Calculated properties

crystal	system	functional	remark	min. principal dielectric constant (static)	second-largest principal static dielectric constant	static relative permittivity εr (maximum principal value)
perovskite SrTiO3 with 3 Nd for Sr and 3 Al for Ti in 8 formula units	one quasi-random cell, stress-free, space group P1, pseudocubic axes a ≤ b ≤ c, single domain at 0 K and fixed strain	DFT-LDA	the same calculation in r2SCAN+rVV10 missed its lab check; the cell is polar, so this may be a frozen ferroelectric's response; omits the quantum motion that keeps real SrTiO3 non-polar	38.7	72.7	93.4